Mg2O8Ru3 (C2/m) by MACE-MPA-0 (machine-learned potential) (remark: doubtful: the cell is unstable against strain in DFT) -> compression modulus 108 GPa
C2Ti3 (P-3m1) by HSE06 hybrid DFT -> compression modulus 171 GPa